DD-PBE0 on HSE06 geometries predicts that a Li–Ba defect pair (Liᵢ–Ba_Hf) in m-hafnium oxide (charge 0, spin 1/2, about C1 symmetry, nucleus: Ba with 8 O at 2.37 to 3.21 Å, part of the defect, 4.41 Å from the atom with the most spin) (remark: this charge is never the stable one; the isotropic part lacks core polarization) has an isotropic ¹³⁷Ba hyperfine coupling a of 48.0 MHz and an anisotropic ¹³⁷Ba hyperfine parameter b (A∥ = a + 2b) of 17.2 MHz.